DFT results

compound  space group  system  functional  calculated bandgap [eV]
Li$_2$NaS$_4$Ta  P-42m  -  HSE06  4.1
ScIn4N5  I-4m2  -  HSE06  1.2
Hf$_2$S$_6$Ti  P-3m1  -  DD-RSH-CAM  1.5
In$_2$N$_4$ScY  I-4m2  +1.5% biaxial strain in the (001) plane  B1WC  2.2